| Formula | Case | Functional | Remark | Result |
|---|---|---|---|---|
| the reaction HI* → H* + I* on Si-terminated NiSi2(111) precovered with 6.9 I per nm² | 1.15 nm² cell | rev-vdW-DF2 | not checked against measurements; an adsorbed state may be short-lived | reaction energy (each species adsorbed separately) -0.86 eV |
| Ge(001)-(2×1) with no spectator adsorbates around the reaction site | reaction F* + H* → HF(g) (recombinative desorption) at the two atoms of one dimer (Ge-F and Ge-H), 2.56 nm² cell | HSE06-D3(BJ)//r²SCAN+rVV10 | not checked against measurements | reaction energy (to the separated products) 1.43 eV; reaction energy (to the adsorbed products, before desorption) 1.20 eV; desorption energy of the gaseous product 0.23 eV |
| the reaction CH3CH(CH3)NH2* → CH3CH(CH3)NH* + H* on Al-terminated NiAl(100) | - | r²SCAN+rVV10//rev-vdW-DF2 | not checked against measurements | reaction energy (each species adsorbed separately) -1.02 eV |
| Si3H8* → SiH3SiHSiH3* + H* on the Si-terminated tetragonal MoSi2(112) surface with 4.0 N(CH3)2/nm² preadsorbed | 1.24 nm² cell | rev-vdW-DF2 | not checked against measurements | reaction energy (each species adsorbed separately) -0.08 eV |
| the reaction SiF3N(CH3)2* → N(CH3)2* + SiF3* on Si/Ti-terminated C54-TiSi2(131) (axes a < b < c) | - | RPBE//rev-vdW-DF2 | not checked against measurements | reaction energy (each species adsorbed separately) -0.73 eV |
| Si0.5Ge0.5(100)-2×1 with one Cl saturating the dangling bond of each dimer atom | etch step (*Si)SiCl3 + *Ge-Cl → *Si-*Ge + SiCl4(g), where the two that stay were already bonded before the step (SiCl4 leaving, with a neighbour's Cl; once the site has reacted with 2 HCl), at the Si that starts bonded to Cl at 2.04, Cl at 2.04, Cl at 2.04 and Si at 2.38 Å, whose 2.38 Å bond breaks, 1.22 nm² cell | r²SCAN+rVV10 | not checked against measurements; includes the strain of a crowded layer; may include the relief of strain in an etched pit; one random arrangement of the alloy | reaction energy (to the adsorbed products, before desorption) 0.58 eV |
| otherwise H-terminated Ge(110) | reaction CH3* + H* → CH4(g) (recombinative desorption) at two top atoms that face each other across a trough (Ge-CH3 and Sn-H), 1.36 nm² cell | HSE06-D3(BJ)//r²SCAN+rVV10 with a ωB97M-V cluster correction | not checked against measurements | reaction energy (to the separated products) 1.42 eV; reaction energy (to the adsorbed products, before desorption) 1.13 eV; desorption energy of the gaseous product 0.29 eV |
| amorphous SnO2 | reaction Sn-O + HCl → Sn-Cl + H-O of one molecule with one Sn-O bond, at one 2.05 Å bond picked as typical, with the attacked Sn bonded to 6 O, and the leaving O to 3 Sn at angles of 102° and 130° to the bond | r²SCAN on r²SCAN+rVV10 geometries | the same calculation in r2SCAN+rVV10 missed its lab check on reaction energies; a learned potential made the glass; other bonds change too; the search is unsure in glasses with a metal; the molecule falls apart with no barrier; includes a lasting rearrangement of the glass | reaction energy (from the free gas and the empty glass, negative if favourable) 2.46 eV |
| TiO2 in non-crystalline form | reaction Ti-O + CH3OH → Ti-OCH3 + H-O of one molecule with one Ti-O bond, lowest found in a search over such bonds | r²SCAN+rVV10 | this method missed its lab check on reaction energies; a learned potential made the glass; the search is unsure in glasses with a metal; the attacked bond doesn't fully break; includes a lasting rearrangement of the glass | reaction energy (from the free gas and the empty glass, negative if favourable) -0.25 eV |
| β-phase Si3N4 (0001) surface functionalized with NH2 at 6.0 groups/nm² and NH at 6.0 groups/nm² | etch step (*N)2SiF2 + HCl(g) + H2O(g) → (*N)SiClF2 + *NH + H2O(g) (HCl breaking the Si-N back bond, with H2O as the proton's relay; once the site has reacted with 1 HF; the site also has a dative bond to *NH2), 1.50 nm² cell | r²SCAN+rVV10 | not checked against measurements | reaction energy (from the separated reactants to the separated products) -0.10 eV |
| the reaction CH2NC* → CH2* + CN* on Ni/Si-terminated NiSi(111) | - | rev-vdW-DF2 | not checked against measurements | reaction energy (each species adsorbed separately) -0.30 eV |
| bare wurtzite ZnO(10-10) | etch step *OH + *OH → *O + H2O(g) (H2O forming from OH and a neighbouring OH; once the site has reacted with 2 HF), 1.34 nm² cell | RPBE//r²SCAN+rVV10 | not checked against measurements; other bonds change too; the initial surface may have a lower form | reaction energy (to the separated products, at the best site found) 1.01 eV |
| hydroxylated HfO2 (monoclinic) (-111), 2.3 terminal + 2.3 bridging OH/nm^2 | reaction O-H* + O-Zr(C5H5)(NMe2)2* → (O)2Zr(C5H5)(NMe2)* + HNMe2 (later ligand exchange; following O-H* + ZrCp(NMe2)3 → O-Zr(C5H5)(NMe2)2* + HNMe2; the grafted Zr is bonded to two O of the surface), 1.31 nm² cell | ωB97M-V//r²SCAN+rVV10 | not checked against measurements | reaction energy (to the separated products) 1.55 eV; reaction energy (to the separated products, at the best site found) 0.99 eV; reaction energy (to the adsorbed products, before desorption) 0.86 eV; desorption energy of the gaseous product 0.68 eV |
| bare MgO(100) | reaction Si2Cl6 → SiCl3* + SiCl3* (dissociative adsorption; SiCl3 = trichlorosilyl), 1.41 nm² cell | r²SCAN+rVV10 | not checked against measurements | reaction energy (from the separated reactants to the product) -1.44 eV |
| CH3CHI* dissociation to CH2CHI* + H* at the (111) surface of platinum | - | RPBE//rev-vdW-DF2 | not checked against measurements | reaction energy (each species adsorbed separately) 0.21 eV |
| α-cristobalite SiO2(101) with 4.9 single silanols per nm² | reaction O-H* + In(NMe2)3 → O-In(NMe2)2* + HNMe2 (first ligand exchange), 1.63 nm² cell | rev-vdW-DF2//r²SCAN+rVV10 | not checked against measurements; other bonds change too | reaction energy (from the separated reactants to the separated products) -2.26 eV; reaction energy (from the separated reactants to the adsorbed products, before desorption) -3.18 eV; desorption energy of the gaseous product 0.92 eV |
| reaction ZrCp2Cl2* + Al(N(CH3)2)2* → ZrCp2Cl* + Al(N(CH3)2)2Cl* on Al-terminated D023-ZrAl3(110) | - | RPBE//rev-vdW-DF2 | this method puts whole depositions too far uphill | reaction energy (each species adsorbed separately) -0.20 eV |
| *CHCHC → *CHC + *CH on the Si-terminated (110) facet of Mo5Si3 | - | RPBE//rev-vdW-DF2 | not checked against measurements | reaction energy (each species adsorbed separately) 0.13 eV |
| reaction Al(N(CH3)2)2* → Al(N(CH3)2)* + N(CH3)2* on Al/Cu-terminated η2-CuAl(001) (axes b < c < a) | - | optB88-vdW//rev-vdW-DF2 | this method puts whole depositions too far uphill | reaction energy (each species adsorbed separately) 0.42 eV |
| 4H-SiC(0001), with one H on each top Si atom | etch step (*C)SiF3 + HF(g) + H2O(g) → *CH + H2O(g) + SiF4(g) (HF breaking the last Si-C back bond, with H2O as the proton's relay; once the site has reacted with 2 HF), 0.98 nm² cell | HSE06-D3(BJ)//r²SCAN+rVV10 | not checked against measurements; may include the relief of strain in an etched pit; on the hexagonally stacked one of this polytype's two terraces | reaction energy (from the separated reactants to the separated products) -2.88 eV; reaction energy (from the separated reactants to the adsorbed products, before desorption) -3.55 eV; desorption energy of both gaseous products 0.66 eV |
| P2O5-SiO2 glass with an atomic ratio Si:P of 8:1 (model composition Si32P4O74) | reaction P-O + HBr → P-Br + H-O of one molecule with one P-O bond, mean over 3 typical bonds | PBE0-D3(BJ) on r²SCAN+rVV10 geometries | the same calculation in r2SCAN+rVV10 missed its lab check on reaction energies; the glass is a bond-switching model | reaction energy (from the free gas and the empty glass, negative if favourable) 0.97 eV |
| Rh(CH2CHCH2)3* + O* → Rh(CH2CHCH2)2(CH2CHCH)* + OH* step on the (100) surface of Rh | - | rev-vdW-DF2 | this method puts whole depositions too far uphill; a bond is so stretched that an adsorbate may be little more than its pieces | reaction energy (each species adsorbed separately) -0.52 eV |
| HfI4* + SiCl3* → HfI3* + SiCl3I* on Si-terminated HfSi(210), indexed in the b < c < a setting | - | r²SCAN+rVV10//rev-vdW-DF2 | this method puts whole depositions too far uphill; an adsorbate has partly split | reaction energy (each species adsorbed separately) 1.00 eV |
| HCN* → CN* + H* on Al-precovered Al/Co-terminated CoAl(110) (14.3 Al/nm²) | 0.91 nm² cell | optB88-vdW//rev-vdW-DF2 | not checked against measurements | reaction energy (each species adsorbed separately) -0.04 eV |